[r2SCAN+rVV10] ferroelectric orthorhombic HfO2(110) with a tetragonal LaOF(100) overlayer: work of separation = 1.73 J/m², shortest distance across = 2.05 Å, interface dipole = -1.47 eV
[DFT (r2SCAN)] Hf3Mn on an a-Al2O3 substrate (remark: a learned potential made the glass; this method failed a lab check: effective work function on HfO₂): effective work function = 3.756 eV
[r2SCAN+rVV10] R-3m NaN3(11-20) on P-3m1 HfS2(0001): work of separation = 0.21 J/m², shortest distance across = 3.01 Å, interface dipole = 0.02 eV
[r2SCAN with HSE06 band edges] crystalline Ti3WN4 on an a-HfO2 substrate, interfacial oxygen 7 nm⁻² (remark: a learned potential made the glass; doubtful): hole barrier = 2.436 eV